Calculated properties

| Compound | Symmetry | Theory | Magnetization M [μB/atom] |
|---|---|---|---|
| strontium zinc bromide (SrZnBr₄) | P-42₁c | r²SCAN+rVV10 | 0.00 |
| barium lutetium niobium oxide (Ba₂LuNbO₆) | Fm-3m | DFT-r2SCAN | 0.00 |
| LiGeP | P6₃mc | rev-vdW-DF2 | 0.00 |
| intermetallic NaAu₃Al₂ | P6/mmm | DFT-PBE | 0.00 |
| MnSbOF₃ | P-1 | r²SCAN+rVV10 | 0.00 |
| niobium manganese gallium germanide (NbMn₆Ga₂Ge₄) | P6/mmm | DFT-r2SCAN | 1.00 |
| manganese germanium diphosphide | I-42d | DFT-r2SCAN | 0.00 |
| cerium thorium oxide (CeThO₄) | P4/mmm | DFT-r2SCAN | 0.00 |